Calculations on ScHfCo4 (F-43m) with PET-OMat-S (machine-learned potential) yield a longitudinal acoustic velocity (polycrystalline average) of 4.992 km/s, a vt (polycrystal) of 2.626 km/s and a θD from the mean sound velocity of 368.2 K. Calculations on orthorhombic NbWMo4 (No. 65) with PBEsol yield a longitudinal acoustic velocity (polycrystalline average) of 6.084 km/s, a vt (polycrystal) of 3.211 km/s and a θD from the mean sound velocity of 426.9 K. With HISS, we obtain for Mg2CoZnCu2 (C2/m) a longitudinal acoustic velocity (polycrystalline average) of 5.143 km/s, a vt (polycrystal) of 2.664 km/s and a θD from the mean sound velocity of 366.1 K. With PET-OMat-S (machine-learned potential), we obtain for cubic TaNbWMo (No. 216) a longitudinal acoustic velocity (polycrystalline average) of 4.751 km/s, a vt (polycrystal) of 2.106 km/s and a θD from the mean sound velocity of 275.2 K.